r2SCAN+rVV10 run on monoclinic sodium metathioantimonite (space group C2/c, No. 15) finished: me* = 0.38 mₑ
HSE06 with spin-orbit coupling where it matters, over all directions run on TiSn3O8 (space group Pc, No. 7), carriers: electrons finished: me* = 0.44 mₑ
HSE06 with spin-orbit coupling where it matters, over all directions run on ZrTeSe2 (space group P2_1/c, No. 14) finished: me* = 0.28 mₑ
r2SCAN, without spin-orbit coupling, over all directions run on Li4TeO5 (space group I4/m, No. 87) finished: me* = 0.74 mₑ
r2SCAN run on Bi2(SeO3)2(SeO4) (space group C2/c, No. 15) finished: me* = 1.35 mₑ
HSE06 with spin-orbit coupling where it matters, over all directions run on ordered Rb0.5Na0.5NbSe2 (space group P6_3/mmc, No. 194), carriers: electrons finished: me* = 0.91 mₑ
HSE06 with spin-orbit coupling where it matters, over all directions run on SrCdO2 (space group R-3m) finished: me* = 0.30 mₑ
HSE06 with spin-orbit coupling where it matters, over all directions run on SnICl (space group Pnma, No. 62), carriers: electrons finished: me* = 0.52 mₑ
HSE06 with spin-orbit coupling where it matters run on α-gallium oxide hydroxide finished: me* = 0.32 mₑ
HSE06 with spin-orbit coupling where it matters, over all directions run on Sn5PoTe4 (space group R3m, No. 160) finished: me* = 0.10 mₑ
r2SCAN, without spin-orbit coupling, over all directions run on Ag2ZnSiO4 (space group C2221) finished: me* = 0.39 mₑ
HSE06 with spin-orbit coupling where it matters, over all directions run on Li2HgTe2 (space group Fdd2, No. 43), carriers: both finished: me* = 0.26 mₑ
HSE06 with spin-orbit coupling where it matters, over all directions run on CuGa2AsS2 (space group I-4m2, No. 119) finished: me* = 0.17 mₑ
r2SCAN, without spin-orbit coupling, over all directions run on Sr2OCl2 (space group Ibam, No. 72) finished: me* = 0.44 mₑ
r2SCAN, without spin-orbit coupling, over all directions run on Li2CdPO3N (space group Pmn2_1, No. 31) finished: me* = 0.44 mₑ
r2SCAN, without spin-orbit coupling, over all directions run on Ra2PbTiO6 (space group P4mm) finished: me* = 0.44 mₑ
HSE06 with spin-orbit coupling where it matters, over all directions run on ZnGaPS (space group P3m1, No. 156) finished: me* = 0.38 mₑ
HSE06 with spin-orbit coupling where it matters, over all directions run on ZnSnO2 (space group Pnnm, No. 58), carriers: electrons finished: me* = 0.37 mₑ
HSE06 with spin-orbit coupling where it matters, over all directions run on CdZn2BeTe4 (space group P-4m2, No. 115), carriers: both finished: me* = 0.15 mₑ
HSE06 with spin-orbit coupling where it matters, over all directions run on Y4C3 (space group I-43d) finished: me* = 0.33 mₑ
HSE06 with spin-orbit coupling where it matters, over all directions run on CuHg2GaS4 (space group I-4) finished: me* = 0.12 mₑ
r2SCAN run on Zr3SnO8 (space group Pc, No. 7) finished: me* = 1.17 mₑ
r2SCAN run on ordered ZnSe0.875S0.125 (space group F-43m, No. 216) finished: me* = 0.14 mₑ
HSE06 with spin-orbit coupling where it matters, over all directions run on LiBeP (space group P6_3mc, No. 186) finished: me* = 0.43 mₑ